crystal; space group; case; theory; remark; defect formation energy [eV]
ordered Ba0.5Sr0.5Al2O4; #162; Ba(i) (q = 0) defect, 42-atom host supercell, chemical potentials taken from the elemental phases; MACE-MPA-0 (machine-learned potential); -; 2.9
YMnPt6; #123; V(Pt) (q = 0) defect (next to 2 Mn, 8 Pt and 2 Y), 32-atom host supercell, chemical potentials taken from the elemental phases; DFT-HSE06; doubtful: it includes the strain energy of another functional's geometry; 1.7
Ca4MgSe5; R-3m; neutral O interstitial, 30-atom cell, from the pure elements; vdW-DF2; doubtful: it includes the strain energy of another functional's geometry; -1.2
MgY2S4; #36; S(i) (q = 0) defect, 42-atom host supercell, chemical potentials taken from the elemental phases; DFT-PBEsol; -; 1.2